Calculated properties

interstitial H near the orthorhombic Hf0.5Zr0.5O2(100)/amorphous Al2O3 interface, distance to interface 2 = 2.1 Å, in a-Al2O3, CN(O) = 1 at q = +1, CN(Al) = 1 at q = -1 / r2SCAN (remark: one site in one model; the same calculation in HSE06 missed its lab check) / defect charge transition energy (+1/-1) above the valence band edge of orthorhombic Hf0.5Zr0.5O2: 3.12 eV
Se-for-anion substituted Pca21 HfO2, 6.25% of the anion sites, no applied stress or strain, modeled with a Hf32O60Se4 cell / r²SCAN+rVV10 / density: 10.467 g/cm3 / effective IR-active phonon frequency: 280 cm^-1
bare Cu(100), surface Cu atom (bonded to 8 Cu, and to 2 C and Co of the adsorbate; 0.1 Å above the adsorbate-free surface's top heavy atom) beside the adsorbed product of the step CoCp(CO)2 → Co(C5H5)(CO)* + CO*, coverage 0.99 per nm² / r²SCAN ΔSCF on r²SCAN+rVV10 geometries (remark: its lab check passed, but had no case like this; the product may have lower forms) / Cu 2p3/2 binding energy (referenced to the Fermi level, calibrated to one measured line): 932.74 eV / Cu 2p3/2 binding energy shift relative to the substrate peak: -0.07 eV / initial-state contribution to the Cu 2p3/2 core-level shift relative to the substrate peak: -0.11 eV / final-state term of ΔE_B(Cu 2p3/2) relative to the substrate peak: 0.04 eV
OsSi (#221), isolated [110] nanowire with a diameter of 0.56 nm, made, 8 atoms/cell, cell formula Os4Si4, 300 K, I ∥ wire axis / r2SCAN (remark: not checked against measurements; magnetic here, unlike the bulk, perhaps spuriously) / ballistic conductance at E − E_F = -0.2 eV: 2.18 G₀ / ballistic conductance at E − E_F = -0.1 eV: 1.77 G₀ / ballistic conductance at E − E_F = +0.1 eV: 2.54 G₀ / ballistic conductance at E − E_F = +0.2 eV: 2.73 G₀
4H-SiC (P63mc) with Tl on 6.25% of the Si sites (3.0×10²¹ cm⁻³), periodic array of neutral dopants, site beside 4 C (hexagonal), at the undoped r2SCAN lattice, site symmetry 3m / r2SCAN (remark: not checked against measurements; another form is close in energy, and other methods may prefer it) / relative change in lattice parameter c on relaxing the cell: 1.688 % / relative linear expansion perpendicular to c expected on cell optimization: 1.044 % / Δa/a per unit doping concentration: 4.16 Å³ / calculated ΔE_g from dopant-induced strain only: -0.030 eV
H/Ru(0001) (1 ML, fcc hollow), C atom (in a molecule with no bond to the surface; bonded to 2 H and 2 C; one of 4 alike) of intact adsorbed HexSH, θ = 0.99 nm⁻² / r²SCAN on r²SCAN+rVV10 geometries / ground-state Bader charge of C: 0.07 e / spread of the C 1s initial-state shifts across like atoms (highest minus lowest): 0.32 eV
AlN(10-10) surface with every topmost Al capped by one NH2 and every topmost N by one H, C atom (in C3H10AlN2O; bonded to H, O and 2 C) of the adsorbed product of the step N-AlMe(OiPr)* + N2H4 → N-Al(OiPr)(NHNH2)* + CH4 (earlier: AlMe2(OiPr) monomer binds at N-H and loses Me as CH4), θ = 1.08 nm⁻² / HSE06 ΔSCF on r²SCAN+rVV10 geometries (remark: its lab check passed, but had no case like this; the product may have lower forms) / C 1s binding energy (referenced to the vacuum level of the adsorbate-free surface, calibrated to one measured line): 290.95 eV
free-standing HfO2 slab (parent phase: polar orthorhombic Pca21, orientation: (111), cation layers: 2), polarization along c, fluorine substituted for oxygen 2:1 on both surfaces, 4 O replaced per surface per 45 Å² cell / r²SCAN on r²SCAN+rVV10 geometries (remark: not checked against measurements) / parent-crystal ΔE vs. bulk monoclinic (P21/c): 61.7 meV per cation
bare WC(0001), ending in W, ordered monolayer of the carboxylic acid C9H18O2 (R-COOH → RCOO* + ½ H2, R = octyl), 4.55 molecules per square nanometre, with 1 in the computational cell / rev-vdW-DF2 (remark: this kind of calculation missed its lab check; such tilts were far too large; a carboxylate has bent over, and binds through its carbon too) / tail tilt angle θ from the surface normal: 35 deg
second transition state in the aqueous acid hydrolysis of the Si-O bond of SiF3-OSiH3 (a cluster model of SiO2) by H3O⁺, no further explicit waters, etchant at 1 mol/L, associative path; at this point: Si-O breaks and H transfer / B3LYP-D4/C-PCM / Si-O bond distance (bond to the leaving group): 2.613 Å / imag. freq. (abs. value): 134 cm^-1
additional Ar atom in a-TiSi, mean across supercells / r2SCAN (remark: not checked against measurements; a site's energy may be too low, if the glass itself settled; a most stable site has a host atom moved to another place, and a lower one may have been missed; a learned potential made the glass) / zero-point correction to the solution energy at the most stable site (from Ar gas): 0.04 eV
Ga2O3 in the amorphous state, Ga atom (bonded to 4 O at 1.82 to 1.90 Å), defect-free, melt-quenched sample 5 / r²SCAN with semicore states (remark: such values missed their lab check; a learned potential made the glass) / C_Q(⁷¹Ga): 11.7 MHz